Simulation summary

DFT-PBEsol gives Hf2MoPt in #123 an elastic Debye temperature of 277.6 K.
PET-OMat-S (machine-learned potential) gives Zr3CN2 in #164 an elastic Debye temperature of 640.4 K.
DFT-PBEsol gives TaMo6Cr in #65 an elastic Debye temperature of 441.8 K.
DFT-PBEsol gives MgTi3Ir2NiIn2 in #38 an elastic Debye temperature of 331.6 K.
PBE0 gives NaHSe in #11 an elastic Debye temperature of 198.1 K.
hybrid DFT (HSE06) gives Nb2V2C3 in C2/m an elastic Debye temperature of 703.2 K.
DFT-PBEsol gives Zr4V4SiGe3 in Pm an elastic Debye temperature of 476.3 K.
hybrid DFT (HSE06) gives La2S2HF in #187 (fixed La2Se2HF cell) an elastic Debye temperature of 332.9 K.
hybrid DFT (HSE06) predicts that TiCoGe in #186 has an elastic Debye temperature of 437.6 K.
DFT-PBEsol predicts that MgBe3S3Se in #25 (fixed CdBe3S3Se cell) has an elastic Debye temperature of 497.0 K.
DFT (LDA) gives BaPb2Te3 in #164 an elastic Debye temperature of 179.7 K.
DFT (r2SCAN) predicts that MgCd2HgSe4 in #156 has an elastic Debye temperature of 180.3 K.